non-crystalline Si–P–O (26.9 at.% Si, 5.5 at.% P and 67.6 at.% O); r2SCAN+rVV10 (remark: a learned potential made the glass); Born effective charge averaged over O atoms: -1.57 e; Born effective charge averaged over P atoms: 3.38 e; Born effective charge averaged over Si atoms: 3.26 e
non-crystalline Si–Al–O–N (22.1 at.% Si, 18.1 at.% Al, 37.1 at.% O and 22.7 at.% N); r2SCAN+rVV10 (remark: a learned potential made the glass); Born effective charge averaged over Al atoms: 2.77 e; Born effective charge averaged over N atoms: -2.21 e; Born effective charge averaged over O atoms: -1.90 e; Born effective charge averaged over Si atoms: 3.20 e
non-crystalline GeTeSeS (atomic ratio Ge:Te:Se:S = 32:21:28:19); r2SCAN+rVV10 (remark: a learned potential made the glass); Born effective charge averaged over Ge atoms: 2.40 e; Born effective charge averaged over S atoms: -1.67 e; Born effective charge averaged over Se atoms: -1.35 e; Born effective charge averaged over Te atoms: -0.36 e
non-crystalline Al–Hf–Si–O–N (30.2 at.% Al, 7.8 at.% Hf, 5.2 at.% Si, 28.4 at.% O and 28.4 at.% N); r2SCAN+rVV10 (remark: a learned potential made the glass); Born effective charge averaged over Al atoms: 2.78 e; Born effective charge averaged over Hf atoms: 4.42 e; Born effective charge averaged over N atoms: -2.56 e; Born effective charge averaged over O atoms: -2.16 e; Born effective charge averaged over Si atoms: 3.19 e